DFT results

1. RbTlGeOS<sub>2</sub> (space group C2/m): hybrid DFT (HSE06) calculated smallest direct gap 3.41 eV, calculated E<sub>gap</sub> with SO coupling 3.13 eV, calculated minimum vertical band gap in the presence of SOC 3.24 eV
2. In(SeH)Se (space group Cc): hybrid DFT (HSE06) calculated smallest direct gap 1.60 eV, calculated E<sub>gap</sub> with SO coupling 1.56 eV